First-principles data

r²SCAN+rVV10 predicts that orthorhombic Sr2CaN [Immm] has an elastic modulus c44 of 22.2 GPa, an elastic modulus c55 of 5.2 GPa and an elastic modulus c66 of 29.4 GPa.
r2SCAN predicts that monoclinic Ca2Ir2Ga3Al [Cm] has an optical absorption per unit volume of a small spherical particle in water between 400 and 700 nm of 23 μm²/μm³ and an optical absorption per unit volume of a small spherical particle in water between 700 and 1350 nm of 5.9 μm²/μm³.
r2SCAN predicts that RhPdGa2 [C2/m] has an optical dielectric constant (real part, 633 nm) of -0.33 and an imaginary part of the dielectric function at 633 nm of 18.
r²SCAN shifted to the HSE06 gap gives CaUMo4O16 [P2/c] a zero-frequency electronic refractive index of 2.09, an ε_∞ of 4.38, a real refractive index (589 nm) of 2.16, a long-wavelength Δn of 0.030, a 589 nm birefringence of 0.030 and an Abbe number V_d of 23.
r²SCAN+rVV10 shifted to the HSE06 gap predicts that Zn(H2SO4)2(HSO4)2 [P21/c] has a photon energy at which the direct absorption coefficient reaches 1 μm⁻¹ of 8.50 eV, a calculated blueshift of the absorption onset from the bandgap of 0.74 eV, a photon energy at which the direct absorption coefficient reaches 10 μm⁻¹ of 9.07 eV, a direct absorption coefficient at 589 nm of 0.00 per μm and an ideal solar conversion efficiency of a 0.5 micron thick PV cell without phonon-assisted absorption of 0.0 %.
r²SCAN+rVV10 predicts that monoclinic AgHgCl4 [P2_1/c] has an electron effective mass along b of 1.2 mₑ and a m_e*[001] of 1.6 mₑ.
r2SCAN gives FePt5Bi [P4/mmm] a density of states at the Fermi level with spin-orbit coupling of 0.50 per eV per atom.
r2SCAN predicts that orthorhombic Sc2IrPdGa4 [Amm2] has an atomic volume of 16.7 Å3/atom.